Calculated properties

C3 Ga5 N1 (space group P63mc, hexagonal) was studied in PET-MAD-S 1.6+D3(BJ) (machine-learned potential), where its volume equals 12.1 A^3/atom.
Bi1 Ga1 (space group I4/m, tetragonal) (at 1 GPa) was studied in PBEsol, where its volume equals 24.8 A^3/atom.
Nb1 Se5 V1 (space group P4/nmm, tetragonal) was studied in PET-MAD-S 1.6 (machine-learned potential), where its elastic tensor component C44 equals 7.79 GPa, its Poisson's ratio from the Hill-averaged bulk and shear moduli equals 0.320, its polycrystalline P-wave velocity equals 3.293 km s⁻¹, its polycrystalline transverse sound velocity equals 1.695 km s⁻¹ and its θD from the mean sound velocity equals 184.2 K.
Within HSE06, Li2 Se2 Si1 Te2 Zn1 (space group C2, monoclinic) is found to have an E_f of -0.78 eV per atom.
Within optPBE-vdW, Co4 Ir3 Ni1 (space group P4mm, tetragonal) (on the lattice of Ir3Co4Pt) is found to have a total magnetic moment per atom of 0.79 μB per atom.
Al1 Hf2 O1 (space group P63/mmc, hexagonal) was studied in WC, where its E_f equals -1.47 eV per atom.
Within PET-OMat-S (machine-learned potential), Co3 Fe1 Ni2 (space group Amm2, orthorhombic) is found to have an E_f of 0.00 eV per atom.
Hg1 Pb1 Se6 Sn4 (space group P2/m, monoclinic) was studied in LDA, where its D(E) averaged from about 0.4 eV below to about 0.4 eV above EF equals 0.265 states/eV per atom.
Mg1 Ni5 (space group P-62m, hexagonal) was studied in MACE-MPA-0 (machine-learned potential), where its incompressibility equals 116 GPa.
Ba2 O9 Pb1 Sr1 Zr2 (space group P-3m1, trigonal) was studied in SCAN, where its directional harmonic mean hole mass ⟨1/mh*⟩⁻¹ equals 1.257 m_e.
monoclinic FeNbO4 (space group P2/c, monoclinic) was studied in r2SCAN, where its smallest first-neighbour distance of niobium equals 1.884 Å and its longest Nb–neighbour distance in the first coordination sphere equals 2.168 Å.
Ag1 Bi1 Cu1 K4 Sb1 (space group Cm, monoclinic) (+1% uniaxial strain along [001]) was studied in EV93, where its average electron effective mass equals 0.36 m_e.
Within HSE06, Cl1 H1 O1 Sr1 (space group P63mc, hexagonal) is found to have a unit cell dimension a of 4.161 Å, a unit cell dimension c of 10.03 Å, a ρ of 3.094 g/cm^3 and a mean nearest-neighbour (NN) spacing of 1.816 Å.
Within r2SCAN, Ag6 Ge2 O7 (space group P21, monoclinic) (-1% uniaxial strain along [001]) is found to have an elastic strain energy of 0.119 meV atom⁻¹ and a σ (uniaxial, tension positive) of -0.271 GPa.
Within r2SCAN, Cd1 Se2 Sn2 Te1 (space group I4/mmm, tetragonal) (remark: doubtful: it includes the strain energy of another functional's geometry) is found to have an E_f of -0.39 eV per atom.
Ni1 O4 Zn2 (space group Imma, orthorhombic) (-1.5% biaxial strain in the (010) plane) was studied in SevenNet-0 (machine-learned potential), where its elastic strain energy equals 3.264 meV atom⁻¹ and its avg. in-plane stress (+ = tension) equals -3.306 GPa.
Within r²SCAN+rVV10, C4H4S2 (space group P21, monoclinic) (remark: doubtful) is found to have a directional harmonic mean hole mass ⟨1/mh*⟩⁻¹ of 3.396 m_e.
Within PBEsol, Al2 Co1 Fe1 Mn2 Ni2 (space group P-4m2, tetragonal) is found to have a total magnetic moment per atom of 1.12 μB per atom.
Cr1 Mn2 O6 Zn1 (space group R3, rhombohedral) was studied in PBEsol, where its E_f equals -1.76 eV per atom.
Within PET-OMat-S (machine-learned potential), Cl6 In1 Na3 (space group R3, rhombohedral) is found to have an incompressibility of 21 GPa.
Al4 Cu3 Ni1 (space group Cmmm, orthorhombic) was studied in MACE-MPA-0 (machine-learned potential) (remark: doubtful: it relaxed to a cell whose proportions differ from the given one's by over 8%; without LO-TO splitting), where its highest phonon wavenumber at q = 0 (without LO–TO splitting) equals 331 cm^-1.
ScCuO3 (space group R-3c) was studied in SevenNet-0 (machine-learned potential), where its volume equals 10.2 A^3/atom.
AgCo4Ni3 (space group P3m1) (-2.25% biaxial strain in the (0001) plane) was studied in BEEF-vdW, where its theoretical bandgap energy equals 0.00 eV.
Within GFN1-xTB (tight binding), Pd6Se (space group R-3m) (+2% uniaxial strain along [1-100], other dimensions held) is found to have an elastic strain energy of 4.179 meV atom⁻¹ and a σ (uniaxial, tension positive) of 3.302 GPa.